Simulation summary

| Compound | Symmetry | Method | Remark | Enthalpy of formation [eV atom⁻¹] | experiment |
|---|---|---|---|---|---|
| HfZr6CN6 | Cm | PBE | doubtful: it includes the strain energy of another functional's geometry | -1.73 | - |
| VNiSi | P-62m | PET-OMat-S (machine-learned potential) | not the ground state | -0.55 | - |
| ordered FeS0.25Te0.75 | Pmm2 | PET-OMat-S (machine-learned potential) | doubtful: it includes the strain energy of another functional's geometry | -0.12 | - |
| ordered Ba0.5Sr0.5RuO3 | Amm2 | r2SCAN | doubtful: it includes the strain energy of another functional's geometry | -1.91 | - |
| β-GaS | - | PET-OMat-S (machine-learned potential) | doubtful: it includes the strain energy of another functional's geometry | -0.64 | formation enthalpy -209.2 kJ/mol, or -1.084 eV/atom (298.15 K) |
| cubic perovskite KMnF3 | Pm-3m | PBEsol | not the ground state | -2.46 | - |
| PbCdSSe | R3m | BLYP | - | -0.66 | - |
| TaMoN2 | Imm2 | MACE-MPA-0 (machine-learned potential) | - | -0.74 | - |